Computed values

crystal	case	method	remark	result
elementary step *Rh(hfac)(CO)₂ → *Rh(CO)₂ + *hfac over Rh(111)	hfac: hexafluoroacetylacetonate	harmonic transition-state theory on rev-vdW-DF2	this method missed its lab check on barriers	log10 of the forward rate coefficient in s⁻¹ at 200 °C 3.9; log10 of the forward rate coefficient in s⁻¹ at 300 °C 5.5; log10 of the forward rate coefficient in s⁻¹ at 400 °C 6.6; base-10 logarithm of the per-site reverse rate constant in s⁻¹ at 300 °C and unit coverages 6.7; log10 of the probability of reaction per surface impingement from the gas at 300 °C 0.0
I dissociation step SiI₃OC(CH₃)(CHC(CH₃)(O))(ad) → SiI₂OC(CH₃)(CHC(CH₃)(O))(ad) + I(ad) on the Si-terminated IrSi(011) slab (bulk cell with b < a < c)	-	harmonic transition-state theory on optB88-vdW//rev-vdW-DF2	the same calculation in rev-vdW-DF2 missed its lab check on barriers; a lower, chelated state may have been missed; the barrier may be too low, as DFT didn't follow the whole path	log10 of the forward rate coefficient in s⁻¹ at 200 °C 10.2; log10 of the forward rate coefficient in s⁻¹ at 300 °C 10.7; log10 of the forward rate coefficient in s⁻¹ at 400 °C 11.0
reaction Ir(EtCp)(cod)* → Ir(cod)* + (EtCp)* on Ir(111) precovered with 5.0 O per nm²	1.61 nm² cell, cod: 1,5-cyclooctadiene	harmonic transition-state theory on rev-vdW-DF2	this method missed its lab check on clean surfaces' barriers; the saddle is mainly another motion than the bond's breaking; may be too fast, as any rise to the separated fragments isn't counted	log10 of the forward rate coefficient in s⁻¹ at 200 °C 1.9; log10 of the forward rate coefficient in s⁻¹ at 300 °C 3.9; log10 of the forward rate coefficient in s⁻¹ at 400 °C 5.3
SiHBr₃_ads → SiBr₃_ads + H_ads on silicon-terminated NbSi₂(101̄2)	-	harmonic transition-state theory on rev-vdW-DF2	this method missed its lab check on barriers; no saddle was found on the path	log10 of the forward rate coefficient in s⁻¹ at 200 °C 13.0; log10 of the forward rate coefficient in s⁻¹ at 300 °C 13.1; log10 of the forward rate coefficient in s⁻¹ at 400 °C 13.1; base-10 logarithm of the per-site reverse rate constant in s⁻¹ at 300 °C and unit coverages 2.9; log10 of the probability of reaction per surface impingement from the gas at 300 °C -0.2
SiFI_ads → SiF_ads + I_ads on silicon-terminated TaSi₂(101̄2)	-	harmonic transition-state theory on RPBE//rev-vdW-DF2	-	log10 of the forward rate coefficient in s⁻¹ at 200 °C 11.1; log10 of the forward rate coefficient in s⁻¹ at 300 °C 11.4; log10 of the forward rate coefficient in s⁻¹ at 400 °C 11.6
cyclo[C(CH₂CH₃)(O)CHCHCHCH](ad) → C5H4Et(ad) + O(ad) on cobalt (0001)	-	harmonic transition-state theory on r2SCAN+rVV10//rev-vdW-DF2	the same calculation in rev-vdW-DF2 missed its lab check on barriers	log10 of the forward rate coefficient in s⁻¹ at 200 °C 4.8; log10 of the forward rate coefficient in s⁻¹ at 300 °C 6.3; log10 of the forward rate coefficient in s⁻¹ at 400 °C 7.4; base-10 logarithm of the per-site reverse rate constant in s⁻¹ at 300 °C and unit coverages -0.2
the reaction CH2CHCH* + O* → CH2CHC* + OH* on Ru(0001)	-	harmonic transition-state theory on RPBE//rev-vdW-DF2	-	200 °C forward rate constant per site at unit coverages, log10(k/s⁻¹) -0.6; 300 °C forward rate constant per site at unit coverages, log10(k/s⁻¹) 1.8; 400 °C forward rate constant per site at unit coverages, log10(k/s⁻¹) 3.6; base-10 logarithm of the per-site reverse rate constant in s⁻¹ at 300 °C and unit coverages 4.4
dissociation of adsorbed SiCl₂SiCl₃ into adsorbed SiCl₃ and SiCl₂ on Si-terminated C49 TiSi₂(021) (lattice parameters a < c < b)	-	harmonic transition-state theory on r2SCAN+rVV10//rev-vdW-DF2	the same calculation in rev-vdW-DF2 missed its lab check on barriers	log10 of the forward rate coefficient in s⁻¹ at 200 °C 4.9; log10 of the forward rate coefficient in s⁻¹ at 300 °C 6.2; log10 of the forward rate coefficient in s⁻¹ at 400 °C 7.2; base-10 logarithm of the per-site reverse rate constant in s⁻¹ at 300 °C and unit coverages -0.2
the reaction NH* → H* + N* on Mo/Si-terminated tetragonal MoSi2(110)	-	harmonic transition-state theory on r2SCAN+rVV10//rev-vdW-DF2	the same calculation in rev-vdW-DF2 missed its lab check on barriers	log10 of the forward rate coefficient in s⁻¹ at 200 °C -0.8; log10 of the forward rate coefficient in s⁻¹ at 300 °C 1.6; log10 of the forward rate coefficient in s⁻¹ at 400 °C 3.3; base-10 logarithm of the per-site reverse rate constant in s⁻¹ at 300 °C and unit coverages 1.1
surface decomposition of SiBr₄* to SiBr₃* + Br* on the Si termination of tetragonal-phase WSi₂(112)	-	harmonic transition-state theory on optB88-vdW//rev-vdW-DF2	the same calculation in rev-vdW-DF2 missed its lab check on barriers	log10 of the forward rate coefficient in s⁻¹ at 200 °C 10.1; log10 of the forward rate coefficient in s⁻¹ at 300 °C 10.7; log10 of the forward rate coefficient in s⁻¹ at 400 °C 11.1; base-10 logarithm of the per-site reverse rate constant in s⁻¹ at 300 °C and unit coverages -4.5; log10 of the probability of reaction per surface impingement from the gas at 300 °C -0.7
reaction Ta(CH3)* → Ta* + CH3* on N-terminated ε-TaN(10-11)	-	harmonic transition-state theory on optB88-vdW//rev-vdW-DF2	the same calculation in rev-vdW-DF2 missed its lab check on barriers	log10 of the forward rate coefficient in s⁻¹ at 200 °C 1.2; log10 of the forward rate coefficient in s⁻¹ at 300 °C 3.0; log10 of the forward rate coefficient in s⁻¹ at 400 °C 4.3; base-10 logarithm of the per-site reverse rate constant in s⁻¹ at 300 °C and unit coverages 7.5
surface reaction Al(C₂H₅)₃I* + TiI₃* → Al(C₂H₅)₂I* + Ti(C₂H₅)I₃* on the Al-terminated γ-TiAl(110) surface	-	harmonic transition-state theory on optB88-vdW//rev-vdW-DF2	the same calculation in rev-vdW-DF2 missed its lab check on barriers; the program warned about an electronic state; only an estimate, as no saddle converged	200 °C forward rate constant per site at unit coverages, log10(k/s⁻¹) 6.7; 300 °C forward rate constant per site at unit coverages, log10(k/s⁻¹) 7.4; 400 °C forward rate constant per site at unit coverages, log10(k/s⁻¹) 7.8; base-10 logarithm of the per-site reverse rate constant in s⁻¹ at 300 °C and unit coverages 5.8
the reaction CH2CCHCCH* → CH2CCH* + CHC* on Mo(111)	-	harmonic transition-state theory on RPBE//rev-vdW-DF2	-	log10 of the forward rate coefficient in s⁻¹ at 200 °C 7.3; log10 of the forward rate coefficient in s⁻¹ at 300 °C 8.4; log10 of the forward rate coefficient in s⁻¹ at 400 °C 9.1; base-10 logarithm of the per-site reverse rate constant in s⁻¹ at 300 °C and unit coverages -0.2; log10 of the probability of reaction per surface impingement from the gas at 300 °C 0.0
Al(N(CH₃)₂)2* + CuI* → Al(N(CH₃)₂)2I* + Cu* on the Al-terminated θ-CuAl₂(001) surface	-	harmonic transition-state theory on r2SCAN+rVV10//rev-vdW-DF2	the same calculation in rev-vdW-DF2 missed its lab check on barriers	200 °C forward rate constant per site at unit coverages, log10(k/s⁻¹) 6.2; 300 °C forward rate constant per site at unit coverages, log10(k/s⁻¹) 7.2; 400 °C forward rate constant per site at unit coverages, log10(k/s⁻¹) 7.9
the reaction cyclo[CH(SiH)CHCHCHCH]* → (Cp)* + SiH* on Ni-terminated δ-Ni2Si(100) (axes b < a < c)	-	harmonic transition-state theory on RPBE//rev-vdW-DF2	-	log10 of the forward rate coefficient in s⁻¹ at 200 °C 7.2; log10 of the forward rate coefficient in s⁻¹ at 300 °C 8.4; log10 of the forward rate coefficient in s⁻¹ at 400 °C 9.2; base-10 logarithm of the per-site reverse rate constant in s⁻¹ at 300 °C and unit coverages 7.8
scission of surface-bound CHCCCHCHC into surface-bound CHCHCCCH and a carbon adatom on the Ni/Si termination of NiSi(111)	-	harmonic transition-state theory on RPBE//rev-vdW-DF2	-	log10 of the forward rate coefficient in s⁻¹ at 200 °C 0.3; log10 of the forward rate coefficient in s⁻¹ at 300 °C 2.5; log10 of the forward rate coefficient in s⁻¹ at 400 °C 4.1
WOCl₄* + Al* → WOCl₃* + AlCl* step on the (110) surface of W	-	harmonic transition-state theory on rev-vdW-DF2	this method missed its lab check on barriers; the barrier may be too low, as DFT didn't follow the whole path	200 °C forward rate constant per site at unit coverages, log10(k/s⁻¹) 11.4; 300 °C forward rate constant per site at unit coverages, log10(k/s⁻¹) 11.7; 400 °C forward rate constant per site at unit coverages, log10(k/s⁻¹) 11.9; base-10 logarithm of the per-site reverse rate constant in s⁻¹ at 300 °C and unit coverages 1.7
dissociation of adsorbed Mo(NH)F₅ into adsorbed MoNF₅ and H on Mo/N-terminated β-Mo₂N(001)	-	harmonic transition-state theory on RPBE//rev-vdW-DF2	-	log10 of the forward rate coefficient in s⁻¹ at 200 °C 5.7; log10 of the forward rate coefficient in s⁻¹ at 300 °C 6.9; log10 of the forward rate coefficient in s⁻¹ at 400 °C 7.8; base-10 logarithm of the per-site reverse rate constant in s⁻¹ at 300 °C and unit coverages 5.1
AlH₂(N(CH₃)₂)(ads) → AlH(N(CH₃)₂)(ads) + H(ads) on RuAl(100) (Al-terminated)	-	harmonic transition-state theory on optB88-vdW//rev-vdW-DF2	the same calculation in rev-vdW-DF2 missed its lab check on barriers	log10 of the forward rate coefficient in s⁻¹ at 200 °C 4.2; log10 of the forward rate coefficient in s⁻¹ at 300 °C 5.8; log10 of the forward rate coefficient in s⁻¹ at 400 °C 6.9; base-10 logarithm of the per-site reverse rate constant in s⁻¹ at 300 °C and unit coverages 9.8; log10 of the probability of reaction per surface impingement from the gas at 300 °C 0.0
dissociation of adsorbed AlClF into adsorbed AlF and Cl on the Al/Ni-terminated NiAl(110) surface	-	harmonic transition-state theory on RPBE//rev-vdW-DF2	the saddle has no imaginary mode on a rigid slab	log10 of the forward rate coefficient in s⁻¹ at 200 °C 5.1; log10 of the forward rate coefficient in s⁻¹ at 300 °C 6.4; log10 of the forward rate coefficient in s⁻¹ at 400 °C 7.4; base-10 logarithm of the per-site reverse rate constant in s⁻¹ at 300 °C and unit coverages 12.0
the reaction Al(CH2CHCH2)Cl* → Al(CH2CHCH2)* + Cl* on Al/Rh-terminated RhAl(110)	-	harmonic transition-state theory on optB88-vdW//rev-vdW-DF2	the same calculation in rev-vdW-DF2 missed its lab check on barriers	log10 of the forward rate coefficient in s⁻¹ at 200 °C 7.6; log10 of the forward rate coefficient in s⁻¹ at 300 °C 8.6; log10 of the forward rate coefficient in s⁻¹ at 400 °C 9.3; base-10 logarithm of the per-site reverse rate constant in s⁻¹ at 300 °C and unit coverages 12.3
HfSi(210) surface reaction SiH₃N(CH₃)₂* → SiH₂N(CH₃)₂* + H* (Si-terminated slab, cell edges b < c < a)	-	harmonic transition-state theory on RPBE//rev-vdW-DF2	-	log10 of the forward rate coefficient in s⁻¹ at 200 °C 12.6; log10 of the forward rate coefficient in s⁻¹ at 300 °C 12.7; log10 of the forward rate coefficient in s⁻¹ at 400 °C 12.8; base-10 logarithm of the per-site reverse rate constant in s⁻¹ at 300 °C and unit coverages 11.0; log10 of the probability of reaction per surface impingement from the gas at 300 °C -1.2
the reaction CH3C(C)CCH2* → CH3CC* + CH2C* on Ru/Si-terminated CsCl-type RuSi(110)	-	harmonic transition-state theory on RPBE//rev-vdW-DF2	-	log10 of the forward rate coefficient in s⁻¹ at 200 °C 2.2; log10 of the forward rate coefficient in s⁻¹ at 300 °C 4.3; log10 of the forward rate coefficient in s⁻¹ at 400 °C 5.8; base-10 logarithm of the per-site reverse rate constant in s⁻¹ at 300 °C and unit coverages 6.5
reaction Co(iPr-amd)2* → Co(CH3CH(CH3)NC(CH2)NCH(CH3)CH3)(iPr-amd)* + H* on Si-terminated CoSi2(111)	iPr-amd: N,N'-diisopropylacetamidinate	harmonic transition-state theory on optB88-vdW//rev-vdW-DF2	the same calculation in rev-vdW-DF2 missed its lab check on barriers	log10 of the forward rate coefficient in s⁻¹ at 200 °C 4.9; log10 of the forward rate coefficient in s⁻¹ at 300 °C 6.2; log10 of the forward rate coefficient in s⁻¹ at 400 °C 7.2; base-10 logarithm of the per-site reverse rate constant in s⁻¹ at 300 °C and unit coverages 0.4; log10 of the probability of reaction per surface impingement from the gas at 300 °C 0.0
reaction Ir(C2H4)(Cp)* → Ir(C2H4)* + (Cp)* on Al/Ir-terminated IrAl(110)	-	harmonic transition-state theory on rev-vdW-DF2	this method missed its lab check on barriers	log10 of the forward rate coefficient in s⁻¹ at 200 °C 5.2; log10 of the forward rate coefficient in s⁻¹ at 300 °C 6.5; log10 of the forward rate coefficient in s⁻¹ at 400 °C 7.5; base-10 logarithm of the per-site reverse rate constant in s⁻¹ at 300 °C and unit coverages 7.0
the reaction Al(N(CH3)2)2(EtCp)* → Al(N(CH3)2)2* + (EtCp)* on Al/Co-terminated CoAl(110)	-	harmonic transition-state theory on RPBE//rev-vdW-DF2	-	log10 of the forward rate coefficient in s⁻¹ at 200 °C 12.8; log10 of the forward rate coefficient in s⁻¹ at 300 °C 13.0; log10 of the forward rate coefficient in s⁻¹ at 400 °C 13.1; base-10 logarithm of the per-site reverse rate constant in s⁻¹ at 300 °C and unit coverages 5.9; log10 of the probability of reaction per surface impingement from the gas at 300 °C -3.1
reaction Cu(Me-amd)* + H* → Cu* + HMe-amd* on Cu(111)	HMe-amd: N,N'-dimethylacetamidine, Me-amd: N,N'-dimethylacetamidinate	harmonic transition-state theory on optB88-vdW//rev-vdW-DF2	the same calculation in rev-vdW-DF2 missed its lab check on barriers; the saddle is only one stage's, and another may be higher; DFT didn't follow the whole path	200 °C forward rate constant per site at unit coverages, log10(k/s⁻¹) 5.7; 300 °C forward rate constant per site at unit coverages, log10(k/s⁻¹) 7.1; 400 °C forward rate constant per site at unit coverages, log10(k/s⁻¹) 8.1; base-10 logarithm of the per-site reverse rate constant in s⁻¹ at 300 °C and unit coverages 7.0
dissociation of adsorbed CH₂NH into adsorbed CH₂N and H on the Al/Sc-terminated Al₃Sc(111) surface	-	harmonic transition-state theory on RPBE//rev-vdW-DF2	-	log10 of the forward rate coefficient in s⁻¹ at 200 °C 0.0; log10 of the forward rate coefficient in s⁻¹ at 300 °C 2.3; log10 of the forward rate coefficient in s⁻¹ at 400 °C 4.0; base-10 logarithm of the per-site reverse rate constant in s⁻¹ at 300 °C and unit coverages 1.6; log10 of the probability of reaction per surface impingement from the gas at 300 °C -4.2
reaction Si2* → 2 Si* on Si-terminated NiSi2(111)	-	harmonic transition-state theory on rev-vdW-DF2	this method missed its lab check on barriers; an adsorbate's atoms are at most weakly bonded to each other	log10 of the forward rate coefficient in s⁻¹ at 200 °C 12.1; log10 of the forward rate coefficient in s⁻¹ at 300 °C 12.2; log10 of the forward rate coefficient in s⁻¹ at 400 °C 12.2